Simulation summary

Within r2SCAN, orthorhombic Hg3Pb [Cmcm] is found to have a total magnetic moment per atom of 0.00 μB per atom.
Within r²SCANh, Al32As31I [P-43m] is found to have a total magnetic moment per atom of 0.00 μB per atom.
Within PBEsol, orthorhombic TiTa6CrP8 [Cmm2] is found to have a total magnetic moment per atom of 0.00 μB per atom.
tetragonal MnTa2O6 (manganese(II) tantalate) [P42/mnm] was studied in HSE06, where its total magnetic moment per atom equals 0.00 μB per atom.
CsBaCa2SnSb [P4/nmm] was studied in r²SCAN+rVV10, where its total magnetic moment per atom equals 0.00 μB per atom.
cubic Sr3Sc2Si3O12 [Ia-3d] was studied in r2SCAN, where its total magnetic moment per atom equals 0.00 μB per atom.
Within r²SCAN+rVV10, trigonal NiAlTe2 [P-3m1] is found to have a total magnetic moment per atom of 0.00 μB per atom.
Within r²SCAN+rVV10, trigonal CaSnTeO6 [P-31c] is found to have a total magnetic moment per atom of 0.00 μB per atom.